{"formula": "tetragonal AlAg4Mg3", "sg": "I4/mmm, #139", "xc": "DFT-r2SCAN", "DOS within ~0.2 eV of EF [states/eV per atom]": 0.213}
{"formula": "monoclinic ZrSi3C2Ge2", "sg": "Cm, #8", "case": "at 1.5 GPa", "xc": "DFT-r2SCAN", "cell volume per atom [Å3/atom]": 14.8}
{"formula": "monoclinic CoPS3", "sg": "C2/m, #12", "xc": "r²SCAN+rVV10", "E_form [eV atom⁻¹]": -0.37}
{"formula": "trigonal Al2Cr3NbC2", "sg": "P3m1, #156", "xc": "HISS", "computed energy gap [eV]": 0.00}
{"formula": "orthorhombic MnLiAsO", "sg": "Pmma, #51", "xc": "DFT-r2SCAN", "a-axis length [angstrom]": 5.674, "lattice constant b [angstrom]": 3.161, "cell length c [angstrom]": 6.353, "theoretical density [g/cm³]": 4.454, "average distance from each atom to its closest neighbor [angstrom]": 2.046}
{"formula": "Nb3TeSe5", "sg": "Cm", "xc": "DFT-r2SCAN", "DOS within ~0.2 eV of EF [states/eV per atom]": 0.390}
{"formula": "monoclinic GaAlY2ScN5", "sg": "Cm, #8", "xc": "DFT-r2SCAN", "theoretical density [g/cm³]": 4.628, "average distance from each atom to its closest neighbor [angstrom]": 2.019, "a-axis length [angstrom]": 11.67, "lattice constant b [angstrom]": 3.451, "cell length c [angstrom]": 8.431, "∠(a, c) of the conventional cell [degrees]": 124.6}
{"formula": "orthorhombic Pt4Ti2HfSb4", "sg": "Ama2, #40", "xc": "PET-OMat-S (machine-learned potential)", "cell volume per atom [Å3/atom]": 22.3}
{"formula": "tetragonal ZnMnZr2", "sg": "P4/mmm, #123", "case": "at 7.5 GPa", "xc": "mBEEF", "cell volume per atom [Å3/atom]": 16.3}
{"formula": "CuWO3F2", "sg": "P21/m", "case": "at 8 GPa", "xc": "DFT-HSE06", "total magnetic moment per atom [μB/atom]": 0.14}
{"formula": "rhombohedral WY6O12", "sg": "R-3, #148", "case": "+1% uniaxial strain along [0001]", "xc": "DFT-HSE06", "computed energy gap [eV]": 4.66}
{"formula": "orthorhombic Sc4P2SbAsO16", "sg": "Immm, #71", "case": "+2.4% uniaxial strain along [010]", "xc": "DFT-r2SCAN", "onset of the high-absorption region (α ≥ 10/μm) [eV]": 5.017, "reflectivity R(λ = 589 nm) [%]": 12.59, "real part of the complex refractive index at 589 nm": 2.100, "imaginary part of the refractive index at 589 nm": 0.003, "real part of the complex refractive index at 193 nm": 2.174, "imaginary part of the refractive index at 193 nm": 0.904}
{"formula": "orthorhombic PtCoRhTa", "sg": "Pmmm, #47", "case": "-1% uniaxial strain along [001]", "xc": "DFT-PBEsol", "distance from tantalum to the furthest atom in its first coordination sphere [angstrom]": 2.708, "strain averaged over the two transverse directions [%]": 0.334}
{"formula": "ScNiC2", "sg": "P4/nmm", "xc": "DFT-HSE06", "E_form [eV atom⁻¹]": -0.34}
{"formula": "cubic Re3Si", "sg": "Fm-3m, #225", "xc": "DFT-HSE06", "elastic stiffness c44 [GPa]": 64.21, "Poisson's ratio (Voigt–Reuss–Hill average)": 0.411, "polycrystalline longitudinal sound velocity [km s⁻¹]": 5.009, "transverse acoustic velocity vT in polycrystalline form [km s⁻¹]": 1.947, "Debye temperature from elastic constants [K]": 273.4}
{"formula": "orthorhombic MoV2O8", "sg": "Cmm2, #35", "case": "+0.75% uniaxial strain along [100]", "xc": "GLLB-SC", "hole effective mass (harmonic mean over directions) [m₀]": 2.143}